Calculated properties

IrMg2H5 [Cmcm, no. 63] by r2SCAN+rVV10 => ΔHf -0.43 eV/atom
Ti2LiO4 [Imma, no. 74] by r2SCAN+U => largest atom-resolved magnetic moment 0.56 μ_B, saturation magnetization 0.00 T, energy change from FM to the most stable non-FM ordering -9 meV per magnetic atom